Computed values

We ran TASK on a vacant oxygen site near the boundary between (11-20)-oriented ZnO and its amorphous Al₂O₃ overlayer (ZnO side of interface 2, d = 0.6 Å, NN = 1 Al + 3 Zn) (remark: one site in one model; shallow levels aren't counted) and found that its most stable defect charge state with the Fermi energy at the valence-band maximum of ZnO is 2 e and its favored charge state under n-type-limit conditions, E_F = E_C of ZnO is 0.00 e.